Sr₂Ca₃Pt₂ (C2/m)
functional: LDA
atomic volume: 28.4 Å³/atom

ZrTiPd₂Cu₂Al₂ (P4̄m2), +2.25% uniaxial strain along [001]
functional: HSE06
computed Eg: 0.00 eV

Cu₂HfSSe₂ (C2/m), +2.4% uniaxial strain along [010]
functional: r²SCAN
strain-induced change in total energy: 3.335 meV atom⁻¹
uniaxial stress σ (positive in tension): 2.283 GPa

C2N4O4Se3 (C2/c)
functional: r2SCAN+D3(BJ)
remark: doubtful
directionally averaged hole effective mass (harmonic mean): 4.009 mₑ

La3Zn2Hg4 (C2/m)
functional: SevenNet-0 (machine-learned potential)
GH: 12.23 GPa
Hill-averaged Young's modulus: 33.87 GPa
isotropic Poisson ratio (VRH): 0.385
polycrystalline longitudinal sound velocity: 2.612 km s⁻¹
polycrystalline transverse sound velocity: 1.131 km s⁻¹
elastic Debye temperature θD: 128.3 K

Ir₂CoPdSi₂ (P3m1), on the lattice of Ir2CoNiSi2
functional: r²SCAN
N(E) within ~0.4 eV of EF: 0.439 states/eV per atom
spin polarization near the Fermi level: -16.97 %
largest on-site spin moment: 1.413 μB

KAlSe₂ (I4̄2d), at 2 GPa
functional: LDA
atomic volume: 24.9 Å³/atom

In₂Ga₃AsSb₄ (R3m)
functional: r2SCAN+D3(BJ)
computed Eg: 0.00 eV